First-principles data

When the reaction Ru(PhEt)(chd)* → Ru(cyclo[C(CH2CH2)CHCHCHCHCH])(chd)* + H* on Ru(10-15) precovered with 5.9 O per nm² (1.69 nm² cell, PhEt: ethylbenzene, chd: 1,3-cyclohexadiene) is calculated with rev-vdW-DF2 (remark: this method missed its lab check on clean surfaces' barriers; the layer rearranges into a higher form than its reference, and a lower one may exist; the search may have missed a lower arrangement of the layer; the clean surface was searched harder than the layer), the energy of the transition state less that on the clean surface, both relative to the gas is 2.37 eV.
We ran RPBE//rev-vdW-DF2 on the reaction Co(iPr-amd)2* → Co(iPr-amd)* + iPr-amd* on Co/Si-terminated CoSi(100) precovered with 1.9 N(CH3)2 per nm² (1.56 nm² cell, iPr-amd: N,N'-diisopropylacetamidinate) (remark: the barrier may be far too high, as the path may not begin at the reactant's lowest pose; the surface itself rearranges; the layer rearranges into a higher form than its reference, and a lower one may exist; the clean surface was searched harder than the layer; only an estimate, as no saddle converged; may be bound too weakly, as this method favours another spin; the clean surface's value is doubtful; it binds differently on the clean surface) and found that its energy of the transition state less that on the clean surface, both relative to the gas is 5.02 eV.